First-principles data

formula; case; method; shortest bond length Ir-Ir [Å]; longest bond length Ir-Ir [Å]; bond length Ir-C (to the adsorbate) [Å]
adsorbate-free Ir(111); "surface Ir atom (bonded to 9 Ir, and to C of the adsorbate; 0.2 Å above the adsorbate-free surface's top heavy atom; one of 2 alike) beside intact adsorbed benzotriazole, adsorbate coverage of 0.98 per nm²"; r2SCAN+rVV10; 2.69; 2.79; 2.22